Calculations on Mo3Tc2Si3 (space group Fmmm) with DFT-r2SCAN yield a shear modulus G of 111 GPa and an E of 292 GPa.

Calculations on Heusler SnPd2Sc with DFT-r2SCAN yield a formation energy from the elements of -0.89 eV atom⁻¹.

With AMSET without the carriers' screening of phonons (r2SCAN's bands fitted to HSE06's, with spin-orbit coupling), we obtain for antiperovskite K3OI (temperature: 900, bands: hse06, carriers: holes, doping: 19) a S (AMSET, p = 10¹⁹ cm⁻³, T = 900 K) of 676 μV K⁻¹, a (S²σ)_max for hole doping (AMSET, T = 900 K) of 3.2 μW/(cm K²), a p-type PF_max (AMSET, best axis, 900 K) of 3.2 μW/(cm K²), a p-type power factor anisotropy at 900 K (AMSET, best-axis peak over worst-axis value at the same doping) of 1.0 and a peak p-type ZT at 900 K with an assumed lattice thermal conductivity of 0.27.

Calculations on Hf3Y2O9 (space group P-1) with DFT-r2SCAN yield a formation energy from the elements of -3.88 eV atom⁻¹.

Calculations on Sc3ZrN3 (space group Cm) with DFT-PBEsol yield a net magnetization of 0.00 Bohr magnetons per atom.

With Boltzmann equation in r2SCAN, we obtain for columbite-type V2MgO6 (space group Pbcn) a wave-like tunneling fraction of the lattice thermal conductivity at 300 K from the Boltzmann transport equation with r2SCAN of 16.85 %, an anisotropy factor κ_lat(max)/κ_lat(min) at T = 300 K from the BTE with the r2SCAN meta-GGA of 1.90, a lowest principal lattice thermal conductivity at 300 K from the phonon Boltzmann equation with r2SCAN force constants of 3.71 W/(m·K), a mean fractional phonon linewidth at T = 300 K from r²SCAN Boltzmann transport calculations of 2.12 % and an avg. lattice thermal conductivity (LTC) at 300 K with the r2SCAN meta-GGA of 5.04 W/(m·K).

Calculations on Ba(IO3)2 (space group Pa-3) with DFT-r2SCAN yield a net magnetization of 0.00 Bohr magnetons per atom.

With DFT-r2SCAN, we obtain for the (10-14) surface plane of TiCd2PbO6 (space group R3) a surface energy per unit area of 0.89 J m⁻².

Calculations on Ni4SiB (space group Pnma) with DFT-r2SCAN yield a net magnetization of 0.00 Bohr magnetons per atom.

Calculations on La6Sr21O26 (space group Fm-3m) with DFT-r2SCAN yield a V/N of 17.5 Å³/atom.

Calculations on ZnCuO2 (space group P42/mmc) (temperature: 300) with Boltzmann equation in the hybrid HSE06 (remark: without scattering by spins) yield an average lattice thermal conductivity at 300 K from the Boltzmann transport equation (HSE06) of 32.15 W/(m·K), a κ_L along the lowest-κ direction at 300 K (HSE06, BTE) of 15.51 W/(m·K) and a lattice thermal conductivity anisotropy ratio κ_max/κ_min at 300 K (BTE, HSE06) of 2.61.

Calculations on TaTiMg2O6 (space group P1) with r2SCAN+U (remark: the magnetic order is undecided) yield a net magnetization of 0.10 Bohr magnetons per atom.

Calculations on RhNb12Ge3 (space group Fm-3) with DFT-r2SCAN yield a formation energy from the elements of -0.33 eV atom⁻¹.

With DFT-r2SCAN, we obtain for Be12Rh3NbLa2 (space group P6/mmm) a net magnetization of 0.00 Bohr magnetons per atom.

Calculations on Na8LiC3N15 (space group R3m) with DFT-HSE06 yield a calculated minimum vertical gap between the valence and conduction bands of 4.17 eV.

Calculations on SnCdS (space group Pmn21) with r2SCAN+rVV10 yield a formation energy from the elements of -0.43 eV atom⁻¹.

With DFT-r2SCAN, we obtain for Au2MgSc (space group Fm-3m) a formation energy from the elements of -0.78 eV atom⁻¹.

With DFT-r2SCAN, we obtain for Ra3GaN3 (space group Pnma) (temperature: 300) a c-axis κ_lat at 300 K from first-principles Boltzmann transport (r²SCAN) of 0.59 W/(m·K).

Calculations on Lu5YN4 (space group P-3m1) with DFT-r2SCAN yield a shear modulus G of 61 GPa and an E of 155 GPa.

Calculations on the (110) surface plane of BeMgSe2 (space group I-42d) with DFT-r2SCAN yield a surface energy per unit area of 0.51 J m⁻².

With Meep, on r2SCAN with the gap of HSE06, we obtain for ScBiCl6 (space group P-31c) a wire-grid polarizer extinction ratio at 193 nm of 40.8 dB and a wire-grid transmittance T at λ = 193 nm of 28 %.

Calculations on ordered FeGa2.5Al0.5 (space group P21) with DFT-r2SCAN yield a bulk modulus K of 108 GPa.

With DFT-r2SCAN, we obtain for YLa2 (space group Cmcm) a formation energy from the elements of 0.01 eV atom⁻¹.

With DFT-HSE06, we obtain for TaLuO4 (space group I41md) a calculated band gap of 5.02 eV.